First-principles data

WC gives Hg3ZnSe4 (P3m1) a volume of 27.6 A^3/atom.